Computed values

Calculations on mercury thiochromite (#227) (+1% uniaxial strain along [001]) with GGA-PBEsol yield a net spin moment of 0.9 μB per atom. In the lab, unstrained HgCr2S4 (spinel, Fd-3m) shows a saturation moment per atom of 0.757 μB (4 K).
With LAK, we obtain for Heusler Co2FeGe (Fm-3m) a highest spin magnetic moment among all atomic sites of 3.121 μ_B.
With GGA-PBE, we obtain for gallium tantalum germanide (GaTaGe2) (P63mc) a crystallographic density D<sub>x</sub> of 8.323 g/cm3, a mean nearest-neighbour distance of 2.594 Å, a unit-cell edge length a of 4.146 Å, a c lattice constant of 10.61 Å and an average of the 7 shortest interatomic distances from the Ta site of 2.741 Å.
Calculations on Pb2HfTiO6 (P4mm) with GGA-PBE yield a hole effective mass (harmonic mean over directions) of 0.513 m0.
With RPBE, we obtain for a 2D form of Ge<sub>2</sub>TeSe (+2% uniaxial strain along a shortest lattice vector) a hole effective mass (harmonic mean over directions) of 0.235 m0.
Calculations on W<sub>5</sub>S<sub>6</sub>Se<sub>4</sub> (#8) (-2.4% biaxial strain in the (001) plane) with PET-OMat-S+D3(BJ) (machine-learned potential) yield an energy relative to the unstrained structure of 9.353 meV per atom and an average in-plane stress (σ<sub>xx</sub> + σ<sub>yy</sub>)/2 (tensile > 0) of -3.619 GPa.
Calculations on TlFeZrF<sub>7</sub> (#63) with r²SCAN yield a highest spin magnetic moment among all atomic sites of 3.730 μ_B.
Calculations on a 2D form of bismuth sulphide (+2% biaxial strain in its plane) with r²SCAN yield a calculated band gap E<sub>g</sub> of 1.2 eV.